Relaxed structures from a DFT study of Ni at the coincidence interface of Mo(110) with bcc Ta(110)

They can include metastable forms and reference structures, such as a clean host or a free molecule. Learned potentials proposed many of the starting structures, and made any amorphous part.

A periodic cell (Mo54NiTa32), relaxed in r2SCAN with the first 17 atoms held:
87
Lattice="8.1857 0 0 -2.7286 7.7175 0 -0.6268 1.2572 22.9193" pbc="T T T"
Ta 3.364 1.287 19.558
Ta 6.138 2.074 19.581
Ta 0.764 3.126 19.567
Ta 3.575 4.18 19.581
Ta -1.836 4.964 19.558
Ta 0.819 6.128 19.581
Ta 3.491 6.987 19.611
Ta -2.021 7.843 19.581
Mo 5.173 5.881 21.932
Mo 1.683 8.348 21.932
Mo 3.439 3.192 22.01
Mo 6.141 3.328 22.01
Mo -0.281 5.822 22.01
Mo 2.494 5.797 21.977
Mo -1.053 8.415 22.01
Mo 4.36 8.436 21.977
Mo 0.693 3.268 22.154
Mo 3.211 0.729 1.303
Mo 0.442 0.754 1.318
Mo 5.917 0.757 1.314
Mo 2.262 3.326 1.311
Mo 4.979 3.337 1.319
Mo -0.505 3.359 1.303
Mo -1.381 5.91 1.32
Mo 1.364 5.889 1.315
Mo 4.086 5.9 1.287
Mo 1.374 2.067 3.525
Mo 4.102 2.07 3.526
Mo 6.829 2.067 3.532
Mo 0.467 4.643 3.529
Mo 3.192 4.64 3.536
Mo 5.915 4.645 3.532
Mo -0.446 7.212 3.527
Mo 2.287 7.21 3.529
Mo 5.011 7.213 3.538
Mo 0.484 0.811 5.765
Mo 3.215 0.812 5.77
Mo 5.941 0.811 5.764
Mo -0.424 3.383 5.766
Mo 2.305 3.384 5.765
Mo 5.032 3.383 5.767
Mo -1.332 5.958 5.767
Mo 1.396 5.957 5.764
Mo 4.121 5.959 5.765
Mo 1.408 2.126 8.007
Mo 4.137 2.115 7.983
Mo 6.869 2.118 7.998
Mo 0.512 4.694 7.992
Mo 3.227 4.692 8
Mo 5.962 4.698 7.991
Mo -0.4 7.276 7.976
Mo 2.328 7.264 8.008
Mo 5.048 7.277 7.994
Mo -1.276 6.035 10.148
Mo 0.529 0.857 10.221
Mo 3.258 0.873 10.219
Mo 5.98 0.88 10.231
Mo -0.383 3.439 10.211
Mo 2.358 3.44 10.23
Mo 5.061 3.42 10.174
Mo 1.423 6.011 10.222
Mo 4.163 6.01 10.212
Ni 6.013 4.763 12.077
Ta 7 2.269 12.534
Ta 0.448 4.699 12.509
Ta 3.329 4.864 12.533
Ta 5.076 7.217 12.503
Ta 1.559 2.142 12.569
Ta 4.296 2.337 12.566
Ta -0.427 7.236 12.564
Ta 2.291 7.41 12.564
Ta 6.141 4.939 14.644
Ta 3.372 1.056 14.961
Ta 0.53 3.111 15.041
Ta 0.793 5.967 14.984
Ta 3.56 6.754 15.03
Ta -2.041 7.943 14.986
Ta 6.057 1.928 15.06
Ta 3.345 3.886 15.065
Ta -0.67 4.056 17.245
Ta 4.884 5.923 17.244
Ta 7.534 1.122 17.291
Ta 2.05 2.119 17.305
Ta 4.817 3.057 17.296
Ta 2.097 5.02 17.297
Ta -0.629 6.945 17.28
Ta 2.083 7.888 17.287

A periodic cell (Mo54NiTa32, net moment 0.6 μB), relaxed in r2SCAN with the first 17 atoms held:
87
Lattice="8.1857 0 0 -2.7286 7.7175 0 -0.6268 1.2572 22.9193" pbc="T T T"
Ta 3.364 1.287 19.558
Ta 6.138 2.074 19.581
Ta 0.764 3.126 19.567
Ta 3.575 4.18 19.581
Ta -1.836 4.964 19.558
Ta 0.819 6.128 19.581
Ta 3.491 6.987 19.611
Ta -2.021 7.843 19.581
Mo 5.173 5.881 21.932
Mo 1.683 8.348 21.932
Mo 3.439 3.192 22.01
Mo 6.141 3.328 22.01
Mo -0.281 5.822 22.01
Mo 2.494 5.797 21.977
Mo -1.053 8.415 22.01
Mo 4.36 8.436 21.977
Mo 0.693 3.268 22.154
Mo 0.415 0.718 1.315
Mo 3.182 0.688 1.303
Mo 5.887 0.715 1.316
Mo -0.536 3.32 1.305
Mo 2.234 3.287 1.314
Mo 4.952 3.296 1.325
Mo 1.333 5.85 1.318
Mo -1.413 5.872 1.319
Mo 4.055 5.862 1.294
Mo 1.325 2.001 3.53
Mo 4.052 2.005 3.53
Mo 6.781 2 3.533
Mo 0.416 4.577 3.531
Mo 3.142 4.576 3.538
Mo 5.864 4.577 3.536
Mo -0.498 7.146 3.526
Mo 2.237 7.145 3.535
Mo 4.961 7.147 3.539
Mo 0.412 0.716 5.764
Mo 3.148 0.708 5.783
Mo 5.866 0.714 5.765
Mo -0.506 3.294 5.779
Mo 2.228 3.287 5.765
Mo 4.96 3.286 5.763
Mo -1.405 5.862 5.769
Mo 1.323 5.86 5.766
Mo 4.049 5.859 5.769
Mo 1.319 1.999 7.994
Mo 4.044 1.997 7.99
Mo 6.771 1.996 7.998
Mo 0.407 4.581 7.997
Mo 3.132 4.566 7.983
Mo 5.839 4.596 8.024
Mo -0.496 7.142 7.986
Mo 2.262 7.121 8.026
Mo 4.964 7.148 7.979
Mo 0.406 0.67 10.186
Mo 3.139 0.705 10.189
Mo 5.869 0.698 10.188
Mo -0.504 3.283 10.183
Mo 2.231 3.311 10.192
Mo 4.952 3.297 10.201
Mo -1.429 5.852 10.188
Mo 1.308 5.864 10.196
Ni 4.038 5.859 10.206
Mo 5.759 4.484 12.398
Ta 6.874 1.935 12.456
Ta 1.398 1.989 12.53
Ta 4.097 2.099 12.458
Ta 0.252 4.546 12.508
Ta 3.002 4.67 12.467
Ta 4.98 7.016 12.473
Ta 2.182 7.234 12.517
Ta -0.518 7.129 12.572
Ta -1.845 5.193 14.911
Ta 3.405 1.09 14.969
Ta 6.078 2.196 15.024
Ta 0.737 3.164 15.032
Ta 3.605 3.982 15.016
Ta 0.915 5.981 14.962
Ta 3.559 6.953 14.997
Ta -2.052 8.05 14.973
Ta 7.551 1.198 17.284
Ta 2.096 2.159 17.288
Ta 4.863 3.12 17.257
Ta -0.575 4.095 17.264
Ta 2.17 5.055 17.288
Ta 4.895 6.025 17.259
Ta -0.592 6.98 17.273
Ta 2.118 7.929 17.272

A periodic cell (Mo54NiTa32, net moment 0.6 μB), relaxed in r2SCAN with the first 17 atoms held:
87
Lattice="8.1857 0 0 -2.7286 7.7175 0 -0.6268 1.2572 22.9193" pbc="T T T"
Ta 3.364 1.287 19.558
Ta 6.138 2.074 19.581
Ta 0.764 3.126 19.567
Ta 3.575 4.18 19.581
Ta -1.836 4.964 19.558
Ta 0.819 6.128 19.581
Ta 3.491 6.987 19.611
Ta -2.021 7.843 19.581
Mo 5.173 5.881 21.932
Mo 1.683 8.348 21.932
Mo 3.439 3.192 22.01
Mo 6.141 3.328 22.01
Mo -0.281 5.822 22.01
Mo 2.494 5.797 21.977
Mo -1.053 8.415 22.01
Mo 4.36 8.436 21.977
Mo 0.693 3.268 22.154
Mo 0.416 0.715 1.316
Mo 3.181 0.688 1.301
Mo 5.888 0.712 1.315
Mo -0.533 3.316 1.308
Mo 2.236 3.286 1.314
Mo 4.952 3.293 1.326
Mo 1.334 5.848 1.316
Mo -1.413 5.87 1.319
Mo 4.057 5.86 1.291
Mo 1.327 1.998 3.531
Mo 4.057 2.001 3.529
Mo 6.784 1.997 3.533
Mo 0.416 4.573 3.532
Mo 3.142 4.572 3.537
Mo 5.866 4.575 3.536
Mo -0.494 7.142 3.526
Mo 2.238 7.142 3.534
Mo 4.962 7.145 3.539
Mo 0.414 0.71 5.767
Mo 3.138 0.713 5.783
Mo 5.871 0.706 5.764
Mo -0.497 3.282 5.77
Mo 2.236 3.283 5.765
Mo 4.961 3.283 5.762
Mo -1.403 5.858 5.768
Mo 1.326 5.857 5.763
Mo 4.059 5.851 5.778
Mo 1.29 2.019 8.026
Mo 4.05 1.989 7.989
Mo 6.776 1.988 7.981
Mo 5.902 4.548 8.024
Mo 0.416 4.574 7.977
Mo 3.142 4.559 7.999
Mo -0.497 7.139 7.985
Mo 2.234 7.138 7.994
Mo 4.971 7.141 7.997
Mo 0.423 0.701 10.193
Mo 3.134 0.707 10.188
Mo 5.895 0.72 10.191
Ni -0.489 3.275 10.207
Mo 2.218 3.275 10.188
Mo 4.973 3.282 10.201
Mo -1.401 5.83 10.186
Mo 1.283 5.832 10.188
Mo 4.048 5.847 10.182
Mo 5.819 4.438 12.399
Ta 6.917 1.899 12.459
Ta 1.423 1.976 12.521
Ta 4.129 2.075 12.457
Ta 0.284 4.538 12.485
Ta 3.049 4.639 12.461
Ta 4.998 6.986 12.494
Ta 2.2 7.213 12.524
Ta -0.497 7.112 12.571
Ta -1.847 5.199 14.909
Ta 3.405 1.093 14.97
Ta 6.074 2.213 15.011
Ta 0.73 3.172 15.012
Ta 3.598 3.99 15.027
Ta 0.91 5.985 14.973
Ta 3.549 6.962 15.013
Ta -2.057 8.058 14.959
Ta 7.551 1.201 17.28
Ta 2.094 2.162 17.287
Ta 4.864 3.122 17.256
Ta -0.575 4.1 17.259
Ta 2.168 5.057 17.291
Ta 4.892 6.026 17.262
Ta -0.596 6.985 17.272
Ta 2.114 7.936 17.275

A periodic cell (Mo54NiTa32, net moment 0.8 μB), relaxed in r2SCAN with the first 17 atoms held:
87
Lattice="8.1857 0 0 -2.7286 7.7175 0 -0.6268 1.2572 22.9193" pbc="T T T"
Ta 3.364 1.287 19.558
Ta 6.138 2.074 19.581
Ta 0.764 3.126 19.567
Ta 3.575 4.18 19.581
Ta -1.836 4.964 19.558
Ta 0.819 6.128 19.581
Ta 3.491 6.987 19.611
Ta -2.021 7.843 19.581
Mo 5.173 5.881 21.932
Mo 1.683 8.348 21.932
Mo 3.439 3.192 22.01
Mo 6.141 3.328 22.01
Mo -0.281 5.822 22.01
Mo 2.494 5.797 21.977
Mo -1.053 8.415 22.01
Mo 4.36 8.436 21.977
Mo 0.693 3.268 22.154
Mo 0.419 0.72 1.315
Mo 3.185 0.694 1.303
Mo 5.892 0.719 1.315
Mo -0.53 3.323 1.306
Mo 2.238 3.292 1.313
Mo 4.955 3.299 1.324
Mo -1.409 5.875 1.318
Mo 1.336 5.854 1.316
Mo 4.059 5.866 1.292
Mo 1.331 2.009 3.523
Mo 4.061 2.012 3.532
Mo 6.789 2.007 3.529
Mo 0.429 4.58 3.54
Mo 3.15 4.582 3.535
Mo 5.873 4.588 3.526
Mo -0.49 7.151 3.519
Mo 2.245 7.151 3.528
Mo 4.963 7.159 3.548
Mo 3.15 0.722 5.749
Mo 0.424 0.726 5.761
Mo 5.853 0.742 5.794
Mo -0.492 3.298 5.76
Mo 2.267 3.278 5.795
Mo 4.973 3.299 5.751
Mo -1.394 5.872 5.763
Mo 1.335 5.873 5.76
Mo 4.061 5.867 5.759
Mo 1.334 2.008 7.971
Ni 4.055 2 7.963
Mo 6.791 2.017 7.979
Mo 0.43 4.584 7.98
Mo 3.158 4.584 7.979
Mo 5.869 4.568 7.978
Mo -0.466 7.184 7.958
Mo 2.238 7.157 7.971
Mo 4.968 7.163 7.981
Mo 5.857 0.742 10.147
Mo 2.265 3.28 10.148
Mo 0.447 0.705 10.177
Mo 3.154 0.729 10.171
Mo -0.476 3.287 10.172
Mo 4.981 3.309 10.191
Mo -1.395 5.869 10.176
Mo 1.306 5.885 10.179
Mo 4.046 5.874 10.17
Mo 5.806 4.484 12.436
Ta 1.428 1.994 12.522
Ta 6.902 1.957 12.46
Ta 4.127 2.103 12.456
Ta 0.302 4.561 12.485
Ta 3.063 4.672 12.464
Ta 4.996 7.039 12.472
Ta 2.198 7.242 12.517
Ta -0.5 7.13 12.587
Ta -1.852 5.185 14.927
Ta 3.399 1.082 14.968
Ta 6.061 2.169 15.024
Ta 0.701 3.158 15.017
Ta 3.579 3.961 15.028
Ta 0.913 5.976 14.963
Ta 3.559 6.922 15.001
Ta -2.059 8.05 14.963
Ta 7.548 1.191 17.283
Ta 2.09 2.154 17.29
Ta 4.858 3.111 17.265
Ta -0.581 4.09 17.262
Ta 2.163 5.052 17.289
Ta 4.889 6.017 17.262
Ta -0.597 6.979 17.273
Ta 2.112 7.923 17.276

A periodic cell (Mo54NiTa32, net moment 0.5 μB), relaxed in r2SCAN with the first 17 atoms held:
87
Lattice="8.1857 0 0 -2.7286 7.7175 0 -0.6268 1.2572 22.9193" pbc="T T T"
Ta 3.364 1.287 19.558
Ta 6.138 2.074 19.581
Ta 0.764 3.126 19.567
Ta 3.575 4.18 19.581
Ta -1.836 4.964 19.558
Ta 0.819 6.128 19.581
Ta 3.491 6.987 19.611
Ta -2.021 7.843 19.581
Mo 5.173 5.881 21.932
Mo 1.683 8.348 21.932
Mo 3.439 3.192 22.01
Mo 6.141 3.328 22.01
Mo -0.281 5.822 22.01
Mo 2.494 5.797 21.977
Mo -1.053 8.415 22.01
Mo 4.36 8.436 21.977
Mo 0.693 3.268 22.154
Mo 0.416 0.716 1.314
Mo 3.182 0.689 1.303
Mo 5.888 0.715 1.313
Mo -0.532 3.318 1.307
Mo 2.236 3.288 1.312
Mo 4.954 3.296 1.323
Mo 1.334 5.85 1.315
Mo -1.413 5.871 1.318
Mo 4.056 5.862 1.293
Mo 1.321 2.005 3.537
Mo 4.054 2 3.521
Mo 6.782 1.999 3.529
Mo 0.417 4.576 3.527
Mo 3.143 4.573 3.533
Mo 5.867 4.576 3.538
Mo -0.493 7.146 3.519
Mo 2.245 7.139 3.541
Mo 4.963 7.146 3.534
Mo 4.96 3.284 5.748
Mo 0.413 0.711 5.76
Mo 3.145 0.713 5.764
Mo 5.872 0.716 5.76
Mo -0.521 3.306 5.794
Mo 2.237 3.289 5.76
Mo 4.078 5.841 5.793
Mo -1.403 5.863 5.75
Mo 1.325 5.858 5.757
Mo 1.316 2.004 7.979
Mo 4.064 2.015 7.973
Mo 6.774 1.996 7.976
Mo 0.411 4.581 7.972
Mo 3.14 4.563 7.978
Ni 5.87 4.566 7.951
Mo -0.504 7.129 7.956
Mo 2.242 7.139 7.979
Mo 4.973 7.143 7.975
Mo -0.517 3.297 10.14
Mo 4.069 5.838 10.139
Mo 0.433 0.688 10.174
Mo 3.141 0.71 10.18
Mo 5.88 0.709 10.176
Mo 2.224 3.291 10.177
Mo 4.964 3.291 10.196
Mo -1.409 5.849 10.159
Mo 1.293 5.867 10.177
Mo 5.788 4.455 12.424
Ta 6.891 1.928 12.458
Ta 1.404 1.99 12.516
Ta 4.111 2.083 12.474
Ta 0.27 4.556 12.488
Ta 3.039 4.653 12.464
Ta 5.001 7.006 12.474
Ta 2.2 7.219 12.512
Ta -0.499 7.133 12.581
Ta -1.845 5.198 14.922
Ta 3.405 1.092 14.971
Ta 6.073 2.197 15.022
Ta 0.723 3.167 15.018
Ta 3.596 3.981 15.027
Ta 0.916 5.984 14.962
Ta 3.558 6.948 15.003
Ta -2.054 8.057 14.961
Ta 7.55 1.198 17.282
Ta 2.094 2.16 17.29
Ta 4.862 3.119 17.261
Ta -0.574 4.096 17.263
Ta 2.168 5.057 17.289
Ta 4.892 6.025 17.262
Ta -0.594 6.981 17.272
Ta 2.115 7.931 17.276

A periodic cell (Mo54NiTa32, net moment 0.6 μB), relaxed in r2SCAN with the first 17 atoms held:
87
Lattice="8.1857 0 0 -2.7286 7.7175 0 -0.6268 1.2572 22.9193" pbc="T T T"
Ta 3.364 1.287 19.558
Ta 6.138 2.074 19.581
Ta 0.764 3.126 19.567
Ta 3.575 4.18 19.581
Ta -1.836 4.964 19.558
Ta 0.819 6.128 19.581
Ta 3.491 6.987 19.611
Ta -2.021 7.843 19.581
Mo 5.173 5.881 21.932
Mo 1.683 8.348 21.932
Mo 3.439 3.192 22.01
Mo 6.141 3.328 22.01
Mo -0.281 5.822 22.01
Mo 2.494 5.797 21.977
Mo -1.053 8.415 22.01
Mo 4.36 8.436 21.977
Mo 0.693 3.268 22.154
Mo 0.417 0.718 1.316
Mo 3.182 0.69 1.304
Mo 5.888 0.717 1.314
Mo -0.532 3.321 1.306
Mo 2.237 3.289 1.313
Mo 4.954 3.297 1.324
Mo -1.411 5.874 1.32
Mo 1.335 5.851 1.318
Mo 4.058 5.863 1.291
Mo 1.327 2.005 3.526
Mo 4.058 2.009 3.522
Mo 6.791 1.996 3.543
Mo 0.42 4.577 3.529
Mo 3.138 4.581 3.548
Mo 5.866 4.576 3.527
Mo -0.494 7.146 3.531
Mo 2.241 7.146 3.529
Mo 4.964 7.149 3.536
Mo 3.15 0.721 5.747
Mo -1.404 5.857 5.749
Mo 0.443 0.696 5.797
Mo 5.87 0.714 5.763
Mo -0.495 3.294 5.763
Mo 2.235 3.286 5.764
Mo 4.963 3.287 5.76
Mo 1.301 5.881 5.796
Mo 4.057 5.862 5.761
Ni -0.484 7.158 7.92
Mo 1.332 1.999 7.976
Mo 4.034 1.972 7.971
Mo 6.788 1.995 7.985
Mo 0.406 4.577 7.978
Mo 3.136 4.575 7.986
Mo 5.888 4.596 7.977
Mo 4.97 7.138 7.978
Mo 2.233 7.151 7.977
Mo 0.465 0.675 10.142
Mo 1.273 5.891 10.144
Mo 3.142 0.71 10.172
Mo 5.878 0.707 10.18
Mo -0.482 3.284 10.173
Mo 2.227 3.286 10.18
Mo 4.969 3.295 10.206
Mo -1.4 5.86 10.166
Mo 4.045 5.868 10.174
Ta 6.903 1.93 12.461
Ta 1.424 1.989 12.514
Ta 4.125 2.099 12.482
Mo 5.791 4.459 12.45
Ta 0.278 4.556 12.484
Ta 3.04 4.665 12.465
Ta 5.001 7.011 12.472
Ta 2.195 7.235 12.511
Ta -0.499 7.129 12.551
Ta -1.848 5.194 14.928
Ta 3.402 1.089 14.972
Ta 6.073 2.189 15.027
Ta 0.717 3.163 15.016
Ta 3.588 3.98 15.032
Ta 0.914 5.98 14.953
Ta 3.556 6.944 15.001
Ta -2.056 8.056 14.952
Ta 7.551 1.196 17.281
Ta 2.092 2.159 17.288
Ta 4.861 3.118 17.266
Ta -0.576 4.094 17.263
Ta 2.166 5.056 17.288
Ta 4.889 6.025 17.263
Ta -0.595 6.982 17.268
Ta 2.115 7.929 17.275

A periodic cell (Mo54NiTa32, net moment 0.6 μB), relaxed in r2SCAN with the first 17 atoms held:
87
Lattice="8.1857 0 0 -2.7286 7.7175 0 -0.6268 1.2572 22.9193" pbc="T T T"
Ta 3.364 1.287 19.558
Ta 6.138 2.074 19.581
Ta 0.764 3.126 19.567
Ta 3.575 4.18 19.581
Ta -1.836 4.964 19.558
Ta 0.819 6.128 19.581
Ta 3.491 6.987 19.611
Ta -2.021 7.843 19.581
Mo 5.173 5.881 21.932
Mo 1.683 8.348 21.932
Mo 3.439 3.192 22.01
Mo 6.141 3.328 22.01
Mo -0.281 5.822 22.01
Mo 2.494 5.797 21.977
Mo -1.053 8.415 22.01
Mo 4.36 8.436 21.977
Mo 0.693 3.268 22.154
Mo 0.419 0.72 1.316
Mo 3.184 0.691 1.303
Mo 5.891 0.717 1.312
Mo -0.531 3.322 1.306
Mo 2.237 3.289 1.314
Mo 4.954 3.299 1.322
Mo -1.411 5.875 1.317
Mo 1.337 5.852 1.315
Mo 4.058 5.864 1.294
Mo 1.331 2.005 3.532
Mo 4.06 2.009 3.525
Mo 6.787 2.003 3.527
Mo 0.421 4.581 3.527
Mo 3.149 4.581 3.529
Mo 5.877 4.576 3.543
Mo -0.491 7.148 3.522
Mo 4.966 7.148 3.53
Mo 2.237 7.153 3.542
Mo 0.418 0.718 5.749
Mo 2.242 3.295 5.748
Mo 3.126 0.735 5.797
Mo 5.881 0.719 5.759
Mo -0.466 3.276 5.793
Mo 4.965 3.288 5.758
Mo -1.396 5.87 5.763
Mo 1.332 5.86 5.759
Mo 4.06 5.865 5.76
Ni 1.325 2.013 7.971
Mo 4.057 2.004 7.969
Mo 6.788 1.997 7.973
Mo 0.428 4.579 7.975
Mo 3.137 4.554 7.977
Mo 5.888 4.577 7.983
Mo -0.49 7.154 7.96
Mo 2.236 7.153 7.979
Mo 4.987 7.171 7.973
Mo 3.123 0.739 10.141
Mo -0.443 3.258 10.137
Mo 0.444 0.699 10.171
Mo 5.889 0.712 10.178
Mo 2.24 3.287 10.181
Mo 4.974 3.294 10.188
Mo -1.399 5.863 10.171
Mo 1.308 5.866 10.176
Mo 4.048 5.868 10.182
Mo 5.821 4.46 12.412
Ta 6.913 1.928 12.458
Ta 1.429 1.994 12.52
Ta 4.128 2.098 12.452
Ta 0.301 4.555 12.481
Ta 3.058 4.669 12.498
Ta 4.995 7.009 12.5
Ta 2.196 7.234 12.511
Ta -0.502 7.132 12.554
Ta -1.853 5.191 14.921
Ta 3.403 1.089 14.965
Ta 6.067 2.185 15.018
Ta 0.71 3.167 15.017
Ta 3.592 3.973 15.041
Ta 0.907 5.983 14.956
Ta 3.548 6.942 15.012
Ta -2.056 8.054 14.96
Ta 7.548 1.196 17.281
Ta 2.092 2.158 17.287
Ta 4.862 3.115 17.262
Ta -0.578 4.093 17.261
Ta 2.163 5.055 17.291
Ta 4.89 6.022 17.264
Ta -0.597 6.98 17.268
Ta 2.11 7.929 17.275

A slab (Mo54NiTa32), relaxed in r2SCAN with the first 17 atoms held:
87
Lattice="8.1857 0 0 -2.7286 7.7175 0 0 0 35.09" pbc="T T F"
Ta 0.708 0.125 13.314
Ta 3.364 1.287 13.292
Ta 6.138 2.074 13.314
Ta 0.764 3.126 13.301
Ta 3.575 4.18 13.314
Ta 6.35 4.964 13.292
Ta 0.819 6.128 13.314
Ta 3.491 6.987 13.344
Mo 4.412 0.63 15.666
Mo 1.676 0.697 15.743
Mo 7.089 0.718 15.71
Mo 3.439 3.192 15.743
Mo 6.141 3.328 15.743
Mo -0.281 5.822 15.743
Mo 2.494 5.797 15.71
Mo 5.173 5.881 15.666
Mo 0.693 3.268 15.888
Ni 6.223 5.048 4.809
Ta 4.911 3.174 6.448
Ta -0.636 6.911 6.447
Ta 4.856 0.224 6.494
Ta 7.597 1.19 6.494
Ta 2.16 2.131 6.498
Ta -0.547 4.05 6.518
Ta 2.135 5.036 6.495
Ta 4.809 6.045 6.517
Ta 0.762 0.208 8.698
Ta 3.493 1.19 8.695
Ta 6.227 2.147 8.699
Ta 0.798 3.096 8.746
Ta 3.509 4.092 8.7
Ta 6.236 5.039 8.732
Ta 0.774 6.012 8.7
Ta 3.472 6.993 8.734
Ta 4.843 0.239 11.007
Ta 7.582 1.179 11.011
Ta 2.129 2.155 11.024
Ta 4.875 3.127 11.011
Ta -0.579 4.071 11.025
Ta 2.137 5.059 11.02
Ta 4.871 6.006 11.011
Ta -0.603 6.962 11.01
Mo 3.429 7.12 17.941
Mo 2.557 1.948 17.95
Mo -0.21 1.975 17.964
Mo 5.262 1.973 17.96
Mo 1.61 4.548 17.96
Mo -1.162 4.577 17.954
Mo 4.326 4.554 17.968
Mo -2.039 7.132 17.963
Mo 0.708 7.108 17.964
Mo 1.608 0.687 20.173
Mo 4.341 0.686 20.177
Mo 7.066 0.691 20.184
Mo 0.7 3.262 20.172
Mo 3.429 3.264 20.173
Mo 6.156 3.26 20.176
Mo -0.208 5.836 20.174
Mo 2.518 5.835 20.184
Mo 5.241 5.837 20.179
Mo -0.212 1.973 22.412
Mo 2.519 1.974 22.41
Mo 5.245 1.976 22.41
Mo -1.121 4.548 22.41
Mo 1.61 4.55 22.412
Mo 4.338 4.548 22.41
Mo -2.029 7.118 22.411
Mo 0.698 7.122 22.41
Mo 3.427 7.12 22.41
Mo 1.609 0.689 24.651
Mo 4.338 0.688 24.653
Mo 7.066 0.691 24.653
Mo 0.699 3.261 24.653
Mo 3.427 3.26 24.651
Mo 6.156 3.262 24.651
Mo -0.212 5.834 24.652
Mo 2.517 5.832 24.652
Mo 5.245 5.834 24.653
Mo -0.211 1.975 26.769
Mo 2.521 1.972 26.773
Mo 5.245 1.975 26.773
Mo -1.124 4.549 26.773
Mo 1.608 4.546 26.769
Mo 4.337 4.547 26.773
Mo -2.03 7.12 26.774
Mo 0.698 7.119 26.773
Mo 3.427 7.12 26.774

A slab (Mo54NiTa32), relaxed in r2SCAN with the first 17 atoms held:
87
Lattice="8.1857 0 0 -2.7286 7.7175 0 0 0 35.09" pbc="T T F"
Ta 0.708 0.125 13.314
Ta 3.364 1.287 13.292
Ta 6.138 2.074 13.314
Ta 0.764 3.126 13.301
Ta 3.575 4.18 13.314
Ta 6.35 4.964 13.292
Ta 0.819 6.128 13.314
Ta 3.491 6.987 13.344
Mo 4.412 0.63 15.666
Mo 1.676 0.697 15.743
Mo 7.089 0.718 15.71
Mo 3.439 3.192 15.743
Mo 6.141 3.328 15.743
Mo -0.281 5.822 15.743
Mo 2.494 5.797 15.71
Mo 5.173 5.881 15.666
Mo 0.693 3.268 15.888
Ta 4.87 0.215 6.508
Ta 7.596 1.196 6.508
Ta 2.14 2.146 6.512
Ta 4.862 3.118 6.508
Ta -0.602 4.088 6.508
Ta 2.13 5.037 6.511
Ta 4.852 6.017 6.506
Ta -0.597 6.977 6.507
Ta 0.762 0.216 8.708
Ta 3.49 1.193 8.712
Ta 6.221 2.143 8.707
Ta 0.769 3.117 8.717
Ta 3.501 4.091 8.711
Ta 6.233 5.042 8.707
Ta 0.776 6.018 8.709
Ta 3.498 6.976 8.706
Ta 4.849 0.234 11.011
Ta 7.581 1.181 11.013
Ta 2.122 2.161 11.03
Ta 4.867 3.119 11.015
Ta -0.585 4.075 11.019
Ta 2.135 5.059 11.021
Ta 4.873 6.005 11.006
Ta -0.598 6.973 11.014
Mo 2.557 1.948 17.95
Mo 3.43 7.12 17.941
Mo -0.21 1.976 17.964
Mo 5.263 1.973 17.96
Mo 1.61 4.548 17.959
Mo -1.162 4.577 17.954
Mo 4.326 4.554 17.97
Mo -2.039 7.132 17.965
Mo 0.708 7.108 17.963
Mo 1.608 0.686 20.171
Mo 4.342 0.687 20.178
Mo 7.067 0.69 20.185
Mo 0.701 3.261 20.174
Mo 3.43 3.265 20.171
Mo 6.156 3.261 20.177
Mo -0.208 5.836 20.175
Mo 2.519 5.836 20.184
Mo 5.242 5.837 20.18
Mo -0.216 1.976 22.409
Mo 2.52 1.975 22.416
Mo 5.25 1.974 22.407
Mo 4.339 4.548 22.409
Mo -1.122 4.55 22.414
Mo 1.607 4.553 22.408
Mo -2.028 7.119 22.409
Mo 0.703 7.12 22.406
Mo 3.43 7.119 22.414
Mo 1.619 0.703 24.62
Mo 4.349 0.682 24.647
Mo 3.42 3.248 24.62
Mo 0.69 3.269 24.648
Mo 7.072 0.693 24.656
Mo 6.152 3.26 24.654
Mo -0.21 5.84 24.654
Mo 2.517 5.828 24.655
Mo 5.247 5.835 24.664
Mo 2.522 1.973 26.747
Mo -0.211 1.988 26.772
Mo 5.249 1.963 26.776
Mo 1.598 4.545 26.772
Mo 4.303 4.498 26.8
Mo -1.15 4.57 26.826
Mo 0.71 7.122 26.776
Mo 3.456 7.1 26.826
Mo -1.995 7.171 26.801
Ni 5.249 5.832 28.53
